| compound | symmetry | system | functional | remark | result |
|---|---|---|---|---|---|
| orthorhombic InTiF5 (indium titanium fluoride) | Immm | - | r2SCAN+U | has imaginary modes; without LO-TO splitting | highest phonon wavenumber at q = 0 (without LO–TO splitting) 597 cm^-1 |
| monoclinic BaVP2O8 | C2/m | 300 K | r2SCAN+U | - | lattice contribution to the thermal conductivity parallel to a 2.3 W/m-K; lattice thermal conductivity along the b axis 3.5 W/m-K; κph ∥ c 1.7 W/m-K |
| K2MoS4 | Pnma | - | r2SCAN+rVV10 | without LO-TO splitting | highest phonon wavenumber at q = 0 (without LO–TO splitting) 515 cm^-1 |
| wolframite-type scandium tantalate | - | - | DFT (r2SCAN) | - | phonon free energy Fph(50 K) 71 meV atom⁻¹; phonon free energy Fph(100 K) 69 meV atom⁻¹; phonon free energy Fph(200 K) 62 meV atom⁻¹; phonon free energy Fph(298 K) 47 meV atom⁻¹; phonon free energy Fph(600 K) -34 meV atom⁻¹; phonon free energy Fph(1000 K) -195 meV atom⁻¹ |
| cubic Rb3SbS3 | P213 | 300 K | r2SCAN+rVV10 | - | cubic-to-harmonic force ratio in percent at classical thermal displacements 25; percentage contribution of four-phonon processes to the scattering of heat-carrying phonons 16; wave-like tunneling share of κL in percent 31 |
| Sr2CrN3 | P-1 | holes | r2SCAN+SOC | The undoped crystal's own electrons and holes change the coefficient by 10 μV/K or more up to 10¹⁸ per cm³ at 600 K and up to 10¹⁹ at 900 K, and the second set's often at heavier doping and lower temperature too. Those values, of which some even have their sign reversed, hang on the gap, and on giving electrons and holes the same relaxation time. r2SCAN usually makes a gap too narrow. HSE06 gives these bands a gap of 1.94 eV | peak relaxation-time-normalized power factor at 300 K 13 ×10¹⁰ W/(m K² s); peak relaxation-time-normalized power factor at 600 K 12 ×10¹⁰ W/(m K² s); peak relaxation-time-normalized power factor at 900 K 9.5 ×10¹⁰ W/(m K² s) |
| Zn2Sn2AsP3 | C2 | at 600 K | DFT (r2SCAN) | - | phonon frequency below which 50% of the heat is carried 43 cm^-1; phonon frequency below which 90% of the heat is carried 95 cm^-1 |
| monoclinic GaCaSrGeN | P21/m | electron carriers | HSE06+SOC | - | Seebeck coefficient at 900 K and a carrier concentration of 1e+18 cm⁻³ 147 μV/K; Seebeck coefficient at 900 K and a carrier concentration of 1e+19 cm⁻³ -125 μV/K; Seebeck coefficient at 900 K and a carrier concentration of 1e+20 cm⁻³ -282 μV/K; Seebeck coefficient at 900 K and a carrier concentration of 1e+21 cm⁻³ -110 μV/K |